Crystal  Space group  Case  experimental value  Theory  Result
B₄N₃P  No. 8  -  -  r2SCAN meta-GGA  lattice parameter a 9.090 Å; b-axis lattice constant 2.729 Å; unit cell dimension c 4.779 Å; density 3.310 g cm⁻³; average nearest-neighbor distance ⟨dNN⟩ 1.623 Å; cell angle beta (conventional cell) 100.3 degrees
anti-ReO3 Cu₃N  -  uniaxial strain ε = +3% along [111]  unstrained Cu3N (D0_9, Pm-3m): density = 5.84 g/cm³; unstrained Cu3N (ReO3 type, Pm-3m): a = 3.807 Å  HSE06 hybrid DFT  lattice parameter a 3.827 Å; density 6.072 g cm⁻³; average nearest-neighbor distance ⟨dNN⟩ 1.913 Å; shortest bond length from N to its first coordination sphere 1.913 Å; longest N–neighbour distance in the first coordination sphere 1.913 Å; average lateral strain -1.200 %
FeRhCoSi  No. 216  -  -  r2SCAN meta-GGA  lattice parameter a 5.795 Å; density 8.388 g cm⁻³; average nearest-neighbor distance ⟨dNN⟩ 2.509 Å; shortest bond length from Si to its first coordination sphere 2.509 Å; longest Si–neighbour distance in the first coordination sphere 2.509 Å
In₃SbTe₂  No. 71  at a pressure of 1.5 GPa  -  r2SCAN meta-GGA  lattice parameter a 4.332 Å; b-axis lattice constant 6.089 Å; unit cell dimension c 12.99 Å; density 6.991 g cm⁻³; average nearest-neighbor distance ⟨dNN⟩ 3.019 Å; shortest bond length from In to its first coordination sphere 2.990 Å
NbMnFe  No. 74  -  -  r2SCAN meta-GGA  lattice parameter a 4.675 Å; b-axis lattice constant 4.850 Å; unit cell dimension c 6.712 Å; density 8.891 g cm⁻³; average nearest-neighbor distance ⟨dNN⟩ 2.491 Å
AlGa2NAs2  Imm2  -  -  r2SCAN meta-GGA  lattice parameter a 3.705 Å; b-axis lattice constant 3.778 Å; unit cell dimension c 15.46 Å; density 5.067 g cm⁻³; average nearest-neighbor distance ⟨dNN⟩ 2.216 Å; shortest bond length from Al to its first coordination sphere 2.018 Å
Mg2SnZnO4  Pmm2  -  -  rVV10  lattice parameter a 4.174 Å; b-axis lattice constant 6.971 Å; unit cell dimension c 3.420 Å; density 4.951 g cm⁻³; average nearest-neighbor distance ⟨dNN⟩ 2.095 Å
K₂YBiS₄  No. 10  -  -  HSE06 hybrid DFT  lattice parameter a 7.098 Å; b-axis lattice constant 4.076 Å; unit cell dimension c 7.712 Å; density 3.939 g cm⁻³; average nearest-neighbor distance ⟨dNN⟩ 2.885 Å; cell angle beta (conventional cell) 107.7 degrees
Ag2Te  P212121  -  Ag2Te (hessite, P21/c): density = 8.5 g/cm³  r2SCAN meta-GGA  lattice parameter a 4.534 Å; b-axis lattice constant 7.556 Å; unit cell dimension c 8.163 Å; density 8.155 g cm⁻³; average nearest-neighbor distance ⟨dNN⟩ 2.808 Å; mean nearest-neighbour (NN) distance of tellurium for a coordination number of 6 2.871 Å
ScAlN2  P2/m  -  -  DFT (PBEsol)  lattice parameter a 5.237 Å; b-axis lattice constant 3.026 Å; unit cell dimension c 7.417 Å; density 4.237 g cm⁻³; average nearest-neighbor distance ⟨dNN⟩ 2.098 Å; cell angle beta (conventional cell) 90.51 degrees
Sr3Sc2O5S  P4/mmm  +1.5% biaxial strain in the (001) plane  -  r2SCAN meta-GGA  lattice parameter a 4.130 Å; unit cell dimension c 10.66 Å; density 4.247 g cm⁻³; average nearest-neighbor distance ⟨dNN⟩ 2.324 Å; shortest bond length from S to its first coordination sphere 3.360 Å; longest S–neighbour distance in the first coordination sphere 4.130 Å
Hf₂SiO  No. 194  (0001) biaxial strain, ε = +1.5%  -  r2SCAN meta-GGA  lattice parameter a 3.074 Å; unit cell dimension c 14.38 Å; density 11.32 g cm⁻³; average nearest-neighbor distance ⟨dNN⟩ 2.424 Å; shortest bond length from Si to its first coordination sphere 2.758 Å; longest Si–neighbour distance in the first coordination sphere 3.074 Å
Hf₂SnS₃Se₃  No. 156  -  -  r2SCAN+D3(BJ)  lattice parameter a 3.701 Å; unit cell dimension c 18.17 Å; density 6.231 g cm⁻³; average nearest-neighbor distance ⟨dNN⟩ 2.608 Å; shortest bond length from S to its first coordination sphere 2.543 Å; longest S–neighbour distance in the first coordination sphere 2.581 Å
MnFe2Co3  P4/mmm  -1.2% biaxial strain in the (110) plane  -  r2SCAN meta-GGA  lattice parameter a 2.834 Å; unit cell dimension c 8.453 Å; density 8.400 g cm⁻³; average nearest-neighbor distance ⟨dNN⟩ 2.416 Å; shortest bond length from Co to its first coordination sphere 2.397 Å; longest Co–neighbour distance in the first coordination sphere 2.951 Å
In₃Al₃NP₅  No. 156  -  -  r2SCAN meta-GGA  lattice parameter a 3.916 Å; unit cell dimension c 19.26 Å; density 3.858 g cm⁻³; average nearest-neighbor distance ⟨dNN⟩ 2.340 Å; shortest bond length from P to its first coordination sphere 2.351 Å; longest P–neighbour distance in the first coordination sphere 2.567 Å
Cs2TiBr6  Fm-3m  -  a = 10.66 Å (K2PtCl6 type, X-ray powder diffraction)  HSE06 hybrid DFT  lattice parameter a 10.96 Å; density 4.003 g cm⁻³; average nearest-neighbor distance ⟨dNN⟩ 2.814 Å